Computed values

r2SCAN meta-GGA predicts that TiV2Cr (Immm) has a calculated band gap of 0.0 eV.

r²SCAN+DMFT at 600 K, paramagnetic, with an assumed rate for phonons gives BiIrO4 (C2/c) (double counting: following, bands: r2scan, kelvin: 600) (remark: with mostly assumed scattering) a resistivity at 600 K by DMFT of 169 μΩ cm.